At the PBEsol on r2SCAN geometries level, Sb substituting for Ru in amorphous Ru50Ti50 (avg. over sites) (remark: not checked against measurements; a learned potential made the glass; sites were chosen for an easy hop of the host's atom) shows a binding energy with an adjacent ruthenium vacancy, positive when binding is favorable of 0.40 eV. At the r²SCAN level, V on Ru's site in amorphous Ru50Zr50 (mean over sites) (remark: not checked against measurements; a learned potential made the glass; some hops differ from the host atom's; sites were chosen for an easy hop of the host's atom) shows a binding energy with an adjacent ruthenium vacancy, positive when binding is favorable of -0.24 eV. According to PBEsol on r2SCAN geometries, Au substituting for Ru in amorphous Ru80P20 (avg. over sites) (remark: not checked against measurements; a learned potential made the glass; sites were chosen for an easy hop of the host's atom) has a binding energy with an adjacent ruthenium vacancy, positive when binding is favorable of 0.44 eV and a vacancy exchange barrier with a neighboring Ru vacancy of 0.62 eV. At the RPBE on r2SCAN geometries level, Ga substituting for Ru in amorphous Ru80P20 (avg. over sites) (remark: not checked against measurements; a learned potential made the glass; sites were chosen for an easy hop of the host's atom) shows a binding energy with an adjacent ruthenium vacancy, positive when binding is favorable of 0.25 eV.